DFT results

Sc₃MnS₆ (R3), Ti_Sc (site 1 of 3), 1-in-9 replacement; HSE06 (remark: doubtful: it includes the strain energy of another functional's geometry); energy of substitution: 0.5 eV
BeSb2 (C2/c), As substituting for Sb (site 2 of 5), 1 in 32; r2SCAN; energy of substitution: -0.2 eV
Ta₄WSe₁₀, Nb_Ta (site 4 of 4) in a sheet, 1-in-8 replacement; vdW-DF2 (remark: doubtful: it includes the strain energy of another functional's geometry); energy of substitution: -0.3 eV
ZrPd6Bi (P4/mmm), Sb substituting for Bi, 1 in 4; PET-OMat-S (machine-learned potential); energy of substitution: -0.5 eV
YB₄ (yttrium tetraboride) (P4/mbm), vanadium replacing Y, 1-in-8 replacement; HSE06; energy of substitution: 3.4 eV
Hf₂TiO₆ (P4₂/mnm), Zr_Ti, 1-in-4 replacement; rev-vdW-DF2 (remark: doubtful: it includes the strain energy of another functional's geometry); energy of substitution: -1.1 eV
ilmenite-type sodium manganese trichloride, Fe_Mn, 1-in-6 replacement; vdW-DF (remark: doubtful: it includes the strain energy of another functional's geometry); energy of substitution: 1.5 eV
Au2Cu3Zn3 (Pmmm), Cd substituting for Cu (next to 4 Au, 4 Cu and 4 Zn), 1 in 12; BEEF-vdW (remark: doubtful: it includes the strain energy of another functional's geometry); energy of substitution: 0.2 eV